triclinic NaAg2MnCl6 (P1) was studied in r²SCAN+U, where its net spin moment equals 0.40 μ_B/atom.

Within r²SCAN+U, trigonal CsFeMo2O8 (P-3) is found to have a Cs 5p orbital occupancy per atom of 6.0, a normalized first moment of the occupied Cs 5p projected density of states about the VBM of -5.53 eV, a Fe 3d orbital occupancy per atom of 5.5, a normalized first moment of the occupied Fe 3d projected density of states about the VBM of -5.39 eV, a Mo 4d orbital occupancy per atom of 3.4 and a normalized first moment of the occupied Mo 4d projected density of states about the VBM of -3.43 eV.

Within DFT-r2SCAN, tetragonal AcNbO4 (I41/a) is found to have a calculated dE_g^dir/d ln V of -1.06 eV and a bulk modulus of elasticity of 109 GPa.

Within DFT-r2SCAN, tetragonal Ba2Ag4Zn3Sn (P-4m2) is found to have a bare Drude plasma energy of 3.70 eV, a smallest eigenvalue of the unscreened plasma frequency tensor of 2.82 eV, a lowest plasmon energy of 8.38 eV, a negative of the ratio of the real to the imaginary part of the permittivity at 633 nm of 0.93, a solar absorptance of an opaque sample of 30 % and a VLT (10 nm film) of 29 %.